Calculated properties

Q: What does r2SCAN give for a-InGaZnO₄ with interstitial H (mean value over samples) (remark: a learned potential made the glass; not checked against measurements; the RPA puts such levels lower in energy)?
A: The E_CBM − ε(+1/-1) for the lowest-energy site at each q (hydride only at q = -1) is -1.00 eV.

Task: estimate the HSE06 result for substitutional N on the O site in amorphous In-Ga-O (In:Ga = 1:1) (site: O, original bonds: O–Ga 1.88 Å, O–Ga 1.90 Å, O–In 2.18 Å) (remark: a learned potential made the glass; not checked against measurements, and a related check on crystals missed; the RPA puts such levels lower in energy; one site in one model; may include the glass's own relaxation).
Answer: Ec − ε(-1/+1) 0.65 eV

Q: What does HSE06 give for a-Ga₂O₃ with interstitial O (at a site where it relaxes in charge state 0 to a peroxide ion, with O–Ga bonds of 1.95 and 1.97 Å on one O and 1.91 and 2.03 Å on the other) (remark: a learned potential made the glass; not checked against measurements, and a related check on crystals missed; the RPA puts such levels lower in energy; one site in one model)?
A: The Ec − ε(-2/0) is 1.60 eV.

Task: estimate the r2SCAN result for F on O's site in amorphous Ga-Zn oxide (Ga:Zn = 5:1) (at an O site originally bonded to Ga at 1.81 Å, Ga at 1.87 Å, Ga at 1.96 Å) (remark: a learned potential made the glass; not checked against measurements; one site in one model; includes a lasting rearrangement of the glass).
Answer: Ec − ε(-1/+1) -0.30 eV

Task: estimate the HSE06 (relaxed in HSE06) result for F on O's site in amorphous In-Ga-Zn oxide (In:Ga:Zn = 3:1:1) (at an O site originally bonded to Zn at 1.91 Å, In at 2.02 Å, In at 2.03 Å) (remark: a learned potential made the glass; not checked against measurements; one site in one model; the ion has left its site, so it's more like an interstitial near a neutral vacancy; includes a lasting rearrangement of the glass).
Answer: Ec − ε(-1/+1) -1.13 eV

Q: What does HSE06 give for O interstitial in amorphous In-Ga-O (In:Ga = 2:1) (site geometry at q = 0: peroxide, O(1)–Ga 1.96, 2.23 Å, O(2)–Ga 1.96 Å, O(2)–In 2.28 Å) (remark: a learned potential made the glass; not checked against measurements, and a related check on crystals missed; a single hole may be bound too weakly; one site in one model)?
A: The Ec − ε(-1/0) is 0.47 eV, the Ec − ε(-2/-1) is 1.00 eV, the acceptor ionization energy (-1/0) is 1.96 eV and the ε(-2/-1) − Ev is 1.44 eV.

Q: What does r2SCAN give for Cl on O's site in amorphous In-Ga-Zn oxide (In:Ga:Zn = 2:1:1) (at an O site originally bonded to Ga at 1.87 Å, Zn at 2.00 Å, In at 2.06 Å, Zn at 2.09 Å) (remark: a learned potential made the glass; not checked against measurements; one site in one model; may include the glass's own relaxation; in a larger cell the conduction band may take its electrons)?
A: The Ec − ε(-1/+1) is -0.83 eV.

Q: What does HSE06 give for the +2 charge state of the peroxide created when holes self-trap in amorphous 2:3:1 In-Ga-Zn oxide (on atoms up to a few Å from a valence-band-edge O atom initially bound to Zn at 1.90 and 1.92 Å and to In at 2.07 Å) (remark: a learned potential made the glass; not checked against measurements, and a related check on crystals missed; one site in one model)?
A: The Ec − ε(0/+2) is 1.63 eV and the ε(0/+2) − Ev is 0.87 eV.